Computed values

Within DFT-HSE06, the Ga_Hf–Mg_Hf pair in ZrHfO₄ (space group Pc) (an ordered alloy) (remark: some electrons of Ga_Hf–Mg_Hf(-5) may be the host's own; Ga_Hf–Mg_Hf(-5) may not be converged; the host may rearrange around Ga_Hf–Mg_Hf(-5); some electrons of Ga_Hf(-3) may be the host's own; the host may rearrange around Ga_Hf(-3)) is found to have a complex binding energy for Ga_Hf′′′ + Mg_Hf′′ ⇌ (Ga_Hf–Mg_Hf)′′′′′ (energy released on pairing) of -0.62 eV. Within DFT-r2SCAN, the (101) surface of NbP (space group I4₁md) (P-terminated, with Nb beneath) is found to have a work function Φ of 5.01 eV. The Mg_Zn–V_O pair in ZnGaInO₄ (space group P2/m) (an ordered alloy) was studied in DFT-r2SCAN, where its E(+2/0) - E_VBM equals 1.54 eV. V_H in KB₂₁H₁₈ (space group C2) (site 4c at 0.24 0.78 0.23) was studied in r²SCAN with HSE06 band edges, where its FWHM at 300 K of the luminescence from hole capture by a centre of charge 0 equals 0.70 eV. A dilute Ca solute in alpha-Ti (space group P63/mmc) was studied in DFT-r2SCAN (remark: it replaces Ti), where its E_sol relative to the pure solute element equals 2.14 eV, its solution energy E_sol at solute saturation equals 2.14 eV, its volume change ΔV equals 10.9 Å³ per solute atom and its E_bind of the solute with its most strongly bound neighboring vacancy equals 0.68 eV. Within r²SCAN+U, the (041) surface of TaFeBa₄O₈ (space group Cmmm) (BaO-terminated, with a half layer of Fe and 2 O beneath, from the bulk band edges) is found to have an IP of 3.34 eV. A chemically disordered alloy of LuV₀.₇₅Ni₀.₂₅O₃ (space group Pnma) was studied in r²SCAN+U, where its V/N equals 10.8 A^3/atom. Within DFT-r2SCAN, a chemically disordered alloy of FePd₀.₅Ni₀.₅ (space group P4/mmm) is found to have a mean absolute spin magnetic moment within Fe atomic spheres of 3.10 μ_B, a mean absolute spin magnetic moment within Ni atomic spheres of 0.83 μ_B and a mean absolute spin magnetic moment within Pd atomic spheres of 0.35 μ_B. The (001) surface of telluropalladinite (Pd₉Te₄) (Pd-terminated, with Pd and Pd beneath) was studied in DFT-r2SCAN, where its outward relaxation of surface Pd atoms relative to the slab center equals -2.22 Å. The Hf_Al–S_N pair in 2H-AlN was studied in DFT-HSE06, where its E(+2/+1) - E_VBM equals 3.81 eV, its E_CBM - E(+2/+1) equals 1.79 eV, its E(+1/0) - E_VBM equals 4.61 eV and its donor ionization energy (+1/0) equals 0.99 eV. Within DFT-r2SCAN, the (100) surface of NaMoSbO5 (space group P21/c) (ending in Sb over O) is found to have an E_surf of 0.44 J m⁻². V_Mg in HgMg₃Se₄ (space group P-43m) was studied in r²SCAN+rVV10 with HSE06 band edges, where its E(+3/+2) - E_VBM equals 0.17 eV, its E_CBM - E(+3/+2) equals 2.16 eV, its E(+2/0) - E_VBM equals 0.62 eV, its E_CBM - E(+2/0) equals 1.71 eV, its E(-1/-2) - E_VBM equals 1.49 eV and its E_CBM - E(-1/-2) equals 0.84 eV. The (011) surface of Nb4V2Si5 (space group Ibam) (ending in NbVSi over Nb) was studied in DFT-r2SCAN, where its work function Φ equals 3.92 eV. Within r²SCAN+rVV10 with HSE06 band edges, Li_Hg in alpha-HgS (in the growth that favours it most) (remark: further charges may be stable) is found to have a formation energy for E_F in the middle of the band gap of 0.46 eV. Within DFT-r2SCAN, a self-trapped electron in GaAlN2 (space group I-42d) (remark: no self-trapped carrier was found) is found to have a trapping energy of 0.00 eV. Nb_Ta in NbTa₃Li₄O₁₂ (space group R3) (site 3a at 0 0 0.39) was studied in DFT-HSE06, where its acceptor ionization energy (0/-1) equals 4.64 eV and its E_CBM - E(0/-1) equals 0.54 eV.